Calculated properties

| Formula | System | Functional | Remark | Result |
|---|---|---|---|---|
| hexafluorobutadiene adsorbed on bare TiN(111), ending in Ti | molecular adsorption, coverage 1.08 nm⁻² | r2SCAN+rVV10 | the slab's magnetism is unchecked; the slab's magnetism is probably much exaggerated; at best metastable, as a reacted form is lower in r2SCAN+rVV10 | adsorption-induced deformation energy of the surface 0.03 eV; molecular deformation energy on adsorption 0.14 eV; ΔE_int of the deformed adsorbate and slab -0.75 eV; dispersion component of the adsorption energy from the nonlocal correlation functional -0.38 eV |
| SiMe3Cl adsorbed on bare monoclinic ZrO2(001) | molecular adsorption, coverage 0.93 nm⁻² | r2SCAN+rVV10 | the surface is metastable, as it has a lower form; at best metastable, as a reacted form is lower in r2SCAN+rVV10; a bond of the surface opens | adsorption-induced deformation energy of the surface 0.23 eV; molecular deformation energy on adsorption 0.12 eV; ΔE_int of the deformed adsorbate and slab -1.65 eV; dispersion component of the adsorption energy from the nonlocal correlation functional -0.40 eV |
| octafluorocyclobutane adsorbed on hydroxylated bixbyite In2O3(111), with 3.4 bridging OH per nm² | molecular adsorption, coverage 0.56 nm⁻² | r2SCAN+rVV10 | - | adsorption-induced deformation energy of the surface 0.00 eV; molecular deformation energy on adsorption 0.02 eV; ΔE_int of the deformed adsorbate and slab -0.57 eV; dispersion component of the adsorption energy from the nonlocal correlation functional -0.32 eV |
| Ti(NMe2)4 adsorbed on bare GaAs(110) | molecular adsorption, coverage 0.74 nm⁻² | r2SCAN+rVV10 | - | adsorption-induced deformation energy of the surface 0.77 eV; molecular deformation energy on adsorption 1.58 eV; ΔE_int of the deformed adsorbate and slab -3.93 eV; dispersion component of the adsorption energy from the nonlocal correlation functional -0.87 eV |
| Hf(NMe2)4 adsorbed on AlN(10-10), with one OH on each top Al and one H on each top N | molecular adsorption, coverage 1.08 nm⁻² | r2SCAN+rVV10 | the surface is metastable, as it has a lower form; at best metastable, as a reacted form is lower in r2SCAN+rVV10 | adsorption-induced deformation energy of the surface 0.32 eV; molecular deformation energy on adsorption 0.56 eV; ΔE_int of the deformed adsorbate and slab -2.18 eV; dispersion component of the adsorption energy from the nonlocal correlation functional -0.85 eV |
| CF4 adsorbed on hydroxylated monoclinic HfO2(001), with 7.6 bridging OH per nm² | coverage 0.95 per nm², intact | r2SCAN+rVV10 | - | adsorption-induced deformation energy of the surface 0.00 eV; molecular deformation energy on adsorption 0.01 eV; ΔE_int of the deformed adsorbate and slab -0.33 eV; dispersion component of the adsorption energy from the nonlocal correlation functional -0.20 eV; change in zero-point vibrational energy on adsorption 0.01 eV; top harmonic vibrational wavenumber of the adsorbate 1263 1/cm |
| BCl3 adsorbed on bare IrO2(110) | coverage 0.83 per nm², intact | r2SCAN+rVV10 | the thin slab distorts; at best metastable, as a reacted form is lower in r2SCAN+rVV10 | adsorption-induced deformation energy of the surface 0.90 eV; molecular deformation energy on adsorption 1.96 eV; ΔE_int of the deformed adsorbate and slab -5.23 eV; dispersion component of the adsorption energy from the nonlocal correlation functional -0.54 eV; change in zero-point vibrational energy on adsorption 0.04 eV; top harmonic vibrational wavenumber of the adsorbate 893 1/cm |
| BCl3 adsorbed on fluorinated MgO(111), with 13.1 bridging F per nm² | coverage 1.09 per nm², intact | r2SCAN+rVV10 | - | adsorption-induced deformation energy of the surface 0.00 eV; molecular deformation energy on adsorption 0.00 eV; ΔE_int of the deformed adsorbate and slab -0.32 eV; dispersion component of the adsorption energy from the nonlocal correlation functional -0.23 eV; change in zero-point vibrational energy on adsorption 0.01 eV; top harmonic vibrational wavenumber of the adsorbate 946 1/cm |
| acetone adsorbed on Si(111), with one H on each top Si atom | molecular adsorption, coverage 0.87 nm⁻² | r2SCAN+rVV10 | at best metastable, as a reacted form is lower in r2SCAN+rVV10 | adsorption-induced deformation energy of the surface 0.00 eV; molecular deformation energy on adsorption 0.00 eV; ΔE_int of the deformed adsorbate and slab -0.23 eV; dispersion component of the adsorption energy from the nonlocal correlation functional -0.17 eV |
| MoCl5 adsorbed on Ge(100)-(2×1), with one OH and one H on each dimer, and every OH on the same side of the row | coverage 0.78 per nm², intact | r2SCAN+rVV10 | a bond of the surface opens | adsorption-induced deformation energy of the surface 2.66 eV; molecular deformation energy on adsorption 1.60 eV; ΔE_int of the deformed adsorbate and slab -6.23 eV; dispersion component of the adsorption energy from the nonlocal correlation functional -0.52 eV; change in zero-point vibrational energy on adsorption 0.02 eV; top harmonic vibrational wavenumber of the adsorbate 426 1/cm |
| otherwise bare NiO(100) slab with adsorbed acetic acid | molecular adsorption, coverage 0.73 nm⁻² | r2SCAN+rVV10 | no Hubbard U; at best metastable, as a reacted form is lower in r2SCAN+rVV10 | adsorption-induced deformation energy of the surface 0.18 eV; molecular deformation energy on adsorption 0.35 eV; ΔE_int of the deformed adsorbate and slab -1.82 eV; dispersion component of the adsorption energy from the nonlocal correlation functional -0.25 eV |
| O3 adsorbed on fluorinated α-Al2O3(0001) with 5.1 terminal F and 5.1 bridging F per nm² | molecular adsorption, coverage 0.73 nm⁻² | r2SCAN+rVV10 | - | adsorption-induced deformation energy of the surface 0.41 eV; molecular deformation energy on adsorption 0.05 eV; ΔE_int of the deformed adsorbate and slab -1.17 eV; dispersion component of the adsorption energy from the nonlocal correlation functional -0.20 eV; change in zero-point vibrational energy on adsorption 0.06 eV; top harmonic vibrational wavenumber of the adsorbate 1320 1/cm |